* corundum (Al2O3), Ca on the Al site next to the H interstitial, charge +2, C1 symmetry, atom: the defect's H, with 1 O as neighbours: r2SCAN meta-GGA Einstein wavenumber ν̃_E in the stiffest direction with the remaining atoms held fixed 3223 1/cm, Einstein-oscillator wavenumber ν̃_E for one atom vibrating along its second-stiffest axis in an otherwise rigid lattice 1215 1/cm, lowest vibrational wavenumber from the single-atom partial Hessian (all other atoms frozen) 721 1/cm
* diamond cubic Si, substitutional As next to the F interstitial, charge 0, C3v symmetry, atom: the defect's F, with 1 Si as neighbours: PBEsol at r2SCAN's lattice Einstein wavenumber ν̃_E (stiffest axis, rest of the 64-site supercell held fixed) 378 1/cm
* α-quartz SiO2, Sn on the Si site next to the H interstitial, charge +1, C1 symmetry, atom: the defect's H, with 1 O as neighbours: r2SCAN meta-GGA Einstein wavenumber ν̃_E in the stiffest direction with the remaining atoms held fixed 3215 1/cm, Einstein-oscillator wavenumber ν̃_E for one atom vibrating along its second-stiffest axis in an otherwise rigid lattice 1188 1/cm, lowest vibrational wavenumber from the single-atom partial Hessian (all other atoms frozen) 622 1/cm
* 4H-SiC, C-on-Si antisite next to O on the C site, 4H polytype, charge 0, Cs symmetry, atom: the defect's C, with 3 C as neighbours: RPBE at r2SCAN's lattice Einstein wavenumber ν̃_E in the stiffest direction with the remaining atoms held fixed 784 1/cm
* monoclinic ZrO2 (P21/c), Ge on Zr's site next to N on O's site, charge -1, at a 4-fold site of O, C1 symmetry, atom: the defect's N, with 1 Ge, 3 Zr and 3 O as neighbours: r2SCAN meta-GGA Einstein wavenumber ν̃_E in the stiffest direction with the remaining atoms held fixed 668 1/cm, Einstein-oscillator wavenumber ν̃_E for one atom vibrating along its second-stiffest axis in an otherwise rigid lattice 510 1/cm, lowest vibrational wavenumber from the single-atom partial Hessian (all other atoms frozen) 416 1/cm
* zinc-blende SiGe (F-43m), vacancy of Si next to interstitial H, an ordered alloy, charge 0, Cs symmetry, atom: the defect's H, with 1 Ge as neighbours: r2SCAN meta-GGA (remark: a nearby empty level may soften the modes too much) Einstein wavenumber ν̃_E in the stiffest direction with the remaining atoms held fixed 2036 1/cm, Einstein-oscillator wavenumber ν̃_E for one atom vibrating along its second-stiffest axis in an otherwise rigid lattice 557 1/cm, lowest vibrational wavenumber from the single-atom partial Hessian (all other atoms frozen) 526 1/cm
* wurtzite GaN (P63mc), Al on the Ga site next to the F interstitial, charge +1, Cs symmetry, atom: the defect's Al, with 1 F and 3 N as neighbours: r2SCAN meta-GGA Einstein wavenumber ν̃_E in the stiffest direction with the remaining atoms held fixed 515 1/cm, Einstein-oscillator wavenumber ν̃_E for one atom vibrating along its second-stiffest axis in an otherwise rigid lattice 504 1/cm, lowest vibrational wavenumber from the single-atom partial Hessian (all other atoms frozen) 371 1/cm
* Cu2O (Pn-3m), Na on Cu's site next to interstitial H, charge 0, C1 but nearly Cs symmetry, atom: the defect's H, with 3 Cu and 1 Na as neighbours: r2SCAN meta-GGA Einstein wavenumber ν̃_E in the stiffest direction with the remaining atoms held fixed 1159 1/cm, Einstein-oscillator wavenumber ν̃_E for one atom vibrating along its second-stiffest axis in an otherwise rigid lattice 805 1/cm, lowest vibrational wavenumber from the single-atom partial Hessian (all other atoms frozen) 744 1/cm
* baddeleyite-type HfO2, F on the O site next to the H interstitial, charge 0, at a 3-fold site of O, C1 symmetry, atom: the defect's H, with 3 Hf, 1 F and 3 O as neighbours: r2SCAN meta-GGA Einstein wavenumber ν̃_E in the stiffest direction with the remaining atoms held fixed 1424 1/cm, Einstein-oscillator wavenumber ν̃_E for one atom vibrating along its second-stiffest axis in an otherwise rigid lattice 1362 1/cm, lowest vibrational wavenumber from the single-atom partial Hessian (all other atoms frozen) 930 1/cm
* c-BN, O on the N site next to a missing B atom, charge -2, C3v symmetry, atom: the defect's O, with 3 B as neighbours: RPBE at r2SCAN's lattice Einstein wavenumber ν̃_E in the stiffest direction with the remaining atoms held fixed 736 1/cm
* β-Si3N4 (P63/m), Mg on Si's site next to Si on N's site, charge 0, Cs symmetry, atom: the defect's Si, with 3 N as neighbours: r2SCAN meta-GGA Einstein wavenumber ν̃_E in the stiffest direction with the remaining atoms held fixed 426 1/cm, Einstein-oscillator wavenumber ν̃_E for one atom vibrating along its second-stiffest axis in an otherwise rigid lattice 385 1/cm, lowest vibrational wavenumber from the single-atom partial Hessian (all other atoms frozen) 272 1/cm
* bixbyite In2O3 (Ia-3), C on the O site next to Mo on the In site, charge +3, C1 symmetry, atom: the defect's C, with 1 O, 1 Mo and 1 In as neighbours: r2SCAN meta-GGA Einstein wavenumber ν̃_E in the stiffest direction with the remaining atoms held fixed 1122 1/cm, Einstein-oscillator wavenumber ν̃_E for one atom vibrating along its second-stiffest axis in an otherwise rigid lattice 592 1/cm, lowest vibrational wavenumber from the single-atom partial Hessian (all other atoms frozen) 503 1/cm
* β-Ga2O3 (C2/m), C on the O site next to Sn on the Ga site, charge -1, at a 4-fold site of O and a 6-fold site of Ga, C1 symmetry, atom: the defect's C, with 3 Ga and 1 Sn as neighbours: r2SCAN meta-GGA Einstein wavenumber ν̃_E in the stiffest direction with the remaining atoms held fixed 881 1/cm, Einstein-oscillator wavenumber ν̃_E for one atom vibrating along its second-stiffest axis in an otherwise rigid lattice 722 1/cm, lowest vibrational wavenumber from the single-atom partial Hessian (all other atoms frozen) 679 1/cm
* HfZrO4 (Pc), Y on Zr's site next to interstitial H, polar orthorhombic phase, Hf and Zr in alternate (001) planes, charge -2, C1 symmetry, atom: the defect's H, with 1 Hf, 1 Zr, 5 O and 1 Y as neighbours: r2SCAN meta-GGA Einstein wavenumber ν̃_E in the stiffest direction with the remaining atoms held fixed 1448 1/cm, Einstein-oscillator wavenumber ν̃_E for one atom vibrating along its second-stiffest axis in an otherwise rigid lattice 1215 1/cm, lowest vibrational wavenumber from the single-atom partial Hessian (all other atoms frozen) 1076 1/cm
* cubic diamond (C), substitutional N next to substitutional O, charge +1, C3v symmetry, atom: the defect's N, with 3 C as neighbours: PBEsol at r2SCAN's lattice Einstein wavenumber ν̃_E in the stiffest direction with the remaining atoms held fixed 975 1/cm
* zinc-blende InP (F-43m), C on P's site next to interstitial H, charge 0, C3v symmetry, atom: the defect's H, with 1 C as neighbours: r2SCAN meta-GGA Einstein wavenumber ν̃_E in the stiffest direction with the remaining atoms held fixed 2740 1/cm, Einstein-oscillator wavenumber ν̃_E for one atom vibrating along its second-stiffest axis in an otherwise rigid lattice 645 1/cm, lowest vibrational wavenumber from the single-atom partial Hessian (all other atoms frozen) 644 1/cm